Computed values

Cl atom at the Cu/Ta₂N coincidence interface with Cu(111) parallel to Ta-terminated trigonal Ta₂N(0001), interfacial solute density of one atom per 0.72 nm², 13:9 surface cells in coincidence at 13.9°, Ta₂N side strained by -1.2% and -1.2%; r²SCAN (remark: this method missed its lab check; an idealized interface, with no sites tried inside the Ta2N; the conductor would break within itself first); Rice-Wang change in work of separation per solute atom, solute on the Ta₂N fracture surface (negative if embrittling): -4.81 eV; segregation-induced change in W_sep per unit area (solute staying on the Ta₂N fracture surface): -1.07 J/m²
gas-phase reaction Ag(iPr-fmd) → Ag + iPr-fmd, iPr-fmd: N,N'-diisopropylformamidinato; a collision-limit estimate on ωB97M(2)//PBE0-D3(BJ) (remark: not checked against measurements); log10 of an upper bound on the high-pressure rate constant in s⁻¹ at 200 °C: -6.2; log10 of an upper bound on the high-pressure rate constant in s⁻¹ at 300 °C: -2.1; log10 of an upper bound on the high-pressure rate constant in s⁻¹ at 400 °C: 0.8